Simulation summary

At the r2SCAN-D4//ωB97X-D3(BJ) level, the gas-phase dissociative electron attachment e⁻ + B(SiH3) → B⁻ + SiH3 (remark: not checked against measurements; a structure keeps a stray imaginary mode) shows a thermochemical threshold energy at 0 K of 1.93 eV.
According to B2GP-PLYP-D3(BJ)//ωB97X-D3(BJ), the gas-phase dissociative electron attachment e⁻ + YMeCl2 → YMeCl⁻ + Cl (remark: not checked against measurements) has a thermochemical threshold energy at 0 K of 4.12 eV.
According to CCSD(T)//ωB97X-D3(BJ), the reaction Pd(OH)(g) + e⁻ → Pd⁺(g) + OH(g) + 2e⁻ (remark: not checked against measurements) has a thermochemical threshold energy at 0 K of 10.57 eV.
At the ωB97M-V//ωB97X-D3(BJ) level, the gas-phase dissociative electron attachment e⁻ + GeMe2I2 → GeMe2I⁻ + I (remark: not checked against measurements) shows a thermochemical threshold energy at 0 K of 0.56 eV.
According to CCSD(T)//ωB97X-D3(BJ), the gas-phase ion-pair formation e⁻ + In(MeCp) → In⁺ + MeCp⁻ + e⁻ (remark: not checked against measurements) has a thermochemical threshold energy at 0 K of 7.24 eV.
According to B2GP-PLYP-D3(BJ)//ωB97X-D3(BJ), the NH⁺ + C + 2e⁻ channel in electron ionization of gaseous HNC (parent molecule: hydrogen isocyanide) (remark: this method's mean absolute error is over its lab check's limit; a ground state's spin is unsure) has a thermochemical threshold energy at 0 K of 22.48 eV.
According to ωB97M-V//ωB97X-D3(BJ), the CHBrI⁺ + Cl + 2e⁻ channel in electron ionization of gaseous CHClBrI has a thermochemical threshold energy at 0 K of 11.11 eV.
According to r2SCAN-D4//ωB97X-D3(BJ), the gas-phase dissociative ionization e⁻ + InMe(O2CH) → In(O2CH)⁺ + CH3 + 2 e⁻ (remark: not checked against measurements) has a thermochemical threshold energy at 0 K of 9.63 eV.